crystal  method  remark  result
MgI2 (0001) [P-3m1] deposited on K2Pt (111) [Fm-3m]  r2SCAN+rVV10  -  W_sep 0.187 J/m^2; shortest interatomic distance across the interface 3.46 Å; interface dipole potential step ΔV 0.270 eV
bilayer LiClO2  r2SCAN+rVV10  -  work of separation W_sep 0.286 J/m^2; interlayer sliding stiffness 31.4 GPa/nm; interlayer gap between outermost atomic planes 1.29 Å
CdBr2 (0001) [P6_3mc] [4H polytype] deposited on Mg2NF (001) [I4_1/amd]  r2SCAN+rVV10  -  W_sep 0.265 J/m^2; shortest interatomic distance across the interface 2.91 Å; interface dipole potential step ΔV 0.0862 eV
LaPb3 (111) [Pm-3m] deposited on BAs (111)A [F-43m], lattice match 2  r2SCAN+rVV10  this method failed a lab check: work of separation  W_sep 1.84 J/m^2
Cu2HgSiTe4 (001) [I-42m] deposited on PbS (100) [Fm-3m]  r2SCAN+rVV10  -  W_sep 0.593 J/m^2; shortest interatomic distance across the interface 2.27 Å; interface dipole potential step ΔV 0.657 eV
Fm-3m PbSe(100) on F-43m BeS(100)  r2SCAN+rVV10  -  W_sep 0.644 J/m^2; shortest interatomic distance across the interface 2.21 Å; interface dipole potential step ΔV -0.836 eV
C-terminated WC (0001) covered by Re (0001)  r2SCAN+rVV10  -  W_sep 6.94 J/m^2; adhesion energy Wad (capped at twice the metal's surface energy) 6.41 J/m^2; equilibrium contact angle 0 degrees; interfacial separation 1.49 Å
Ba2ZrO4 (001) [I4/mmm] deposited on Ga2O3 (100) [C2/m]  r2SCAN+rVV10  -  W_sep 0.927 J/m^2; shortest interatomic distance across the interface 1.95 Å; interface dipole potential step ΔV -2.34 eV
Fm-3m Cu(110) on P63/mmc LiO(11-20)  r2SCAN+rVV10  this method failed a lab check: work of separation  W_sep 2.01 J/m^2
Fm-3m NaBr(100) on Fm-3m CsF(100), fit 2  r2SCAN+rVV10  -  W_sep 0.208 J/m^2; shortest interatomic distance across the interface 2.20 Å; interface dipole potential step ΔV 0.705 eV
P63/mmc Os(0001) on Fddd TiSi2(001)  r2SCAN+rVV10  -  W_sep 5.50 J/m^2; shortest interatomic distance across the interface 2.50 Å; contact potential across the interface 1.83 eV
MgF2 (101) [P4_2/mnm] deposited on GeO2 (100) [P4_2/mnm]  r2SCAN+rVV10  -  W_sep 1.86 J/m^2; shortest interatomic distance across the interface 1.99 Å; interface dipole potential step ΔV -1.72 eV